HSE06 gives LiAsTeO₆ (space group P3̄1c) a strongest infrared line in HSE06 of 565 cm⁻¹, a strength of the strongest infrared line in HSE06 of 2365 km/mol per formula unit, a strength per volume of all the infrared lines in HSE06 of 56.25 km/mol per Å³, a share of the strongest infrared line in the strength of all, in HSE06 of 42 % and a highest vibration at Γ, without the longitudinal shift, in HSE06 of 769 cm⁻¹.
HSE06 predicts that Ba2GdCu3O6 (space group P4/mmm) (remark: with a line 84% as strong at 574 cm⁻¹) has a strongest infrared line in HSE06 of 336 cm⁻¹.